DFT results

* near-interfacial V_O defect containing 2 added H atoms, a-Hf0.5Zr0.5O2 on a-SiO2, 1.2 angstroms inside the Hf0.5Zr0.5O2 (amorphous) from interface 1: HSE06 (remark: one site in one model; a nearby site is lower; a lower state of another sort isn't counted; a lower structure may be missing; not checked against measurements) binding energy (positive if bound) relative to 2 separate atoms of interstitial H 4.5 Å into the amorphous Hf0.5Zr0.5O2 (Fermi level at mid-gap of amorphous Hf0.5Zr0.5O2) -1.56 eV